Calculated properties

CuAu-ordered InGaP2 by GW (G₀W₀@PBE) -> calculated energy gap 1.43 eV [measured: InGaP2 (phase not stated): band gap 1.83 eV (p-type layer in tandem cell)]
SnF2 (P42/mnm) by PBE0@PBE -> calculated energy gap 4.20 eV
InScN2 (P3m1), ε_biax = -1% in the (0001) plane by GW (G₀W₀@PBE) -> calculated energy gap 2.17 eV
CoPtCu2 (Pmmm) by PBEsol -> calculated energy gap 0.00 eV
T′-phase La2CuO4 by PBE+D3 -> calculated energy gap 0.00 eV
CsLiZnF4 (P4/mmm), under 4 GPa by PBEsol -> calculated energy gap 3.89 eV
In3GaP3As (Pmm2), ε_biax = +2.4% in the (001) plane by revTPSS -> calculated energy gap 0.52 eV
HfPtSi (Pnma), ε_biax = +1% in the (001) plane by HSEsol -> calculated energy gap 0.00 eV
HfPt3S8 (C2/m), cell parameters taken from HfPt3Se8 by HSE06 -> calculated energy gap 1.53 eV
diamond (C), ε_biax = +2% in the (110) plane by GW (G₀W₀@PBE) -> calculated energy gap 5.27 eV [measured: unstrained C (diamond II, Fd-3m): band gap 5.47 eV]
TiSe2, isolated sheet by GFN1-xTB (tight binding) -> calculated energy gap 0.39 eV
InGa2P3 (P3m1) by TPSS -> calculated energy gap 0.90 eV
brookite (TiO2) by HSE06 -> calculated energy gap 3.88 eV [measured: band gap 3.0 eV (brookite)]
YSc4N5 (C2/m), ε_biax = +2% in the (001) plane by mBJ -> calculated energy gap 0.95 eV
Cd2SSe (P3m1), ε_biax = +2.25% in the (0001) plane by GW (G₀W₀@PBE) -> calculated energy gap 1.53 eV
GaAlAs2 (Cm) by PBEsol+D3(BJ) -> calculated energy gap 0.84 eV